First-principles data

r2SCAN+rVV10 run on free-standing (100) slab of tetragonal (P42/nmc) Hf0.5Zr0.5O2 with 8 cation layers, planes indexed in a 3.6 × 3.6 × 5.2 Å lattice, alternating hafnium and zirconium planes, 2 F replacing oxygen at each of 1 site(s) per 37 Å² per face (remark: not checked against measurements; it may have no barrier to the lower form; only metastable) finished: energy above the lowest structure found for this film = 16 meV per cation